With HSE06, we obtain for an O vacancy with added F near the interface of orthorhombic Hf0.5Zr0.5O2(100) on amorphous SiO2 (1.8 Å into the orthorhombic Hf0.5Zr0.5O2 from interface 1) (remark: one site in one model; one charge is only metastable; this method missed its lab check) a Fermi energy, from the orthorhombic Hf$_{0.5}$Zr$_{0.5}$O$_2$ VBM, at which charge states 0 and -1 are equally stable of 5.63 eV.